Co4NiAl5 (space group P4/mmm), (110) surface, 4.0 Å film; SG4; N(E) within ~0.2 eV of EF: 1.183 states/eV per atom
CaO4Sr (space group C2, No. 5), substitutional barium impurity at the calcium site (Ba_{Ca}), substituted fraction x = 1/9; HSE06; theoretical largest spacing between adjacent energy levels near the Fermi level: 5.213 eV; theoretical E_LUMO − E_HOMO: 5.213 eV